## ordered Mg0.4Zn0.6S0.4Te0.6 in R3m, #160
r2SCANh+SOC results
calculated band gap: 1.39 eV

## lanthanum digermanide in R-3m, #166
HSEsol results
calculated band gap: 0.00 eV
experiment: LaGe2 (phase not stated): band gap 0 eV (a metal, no gap)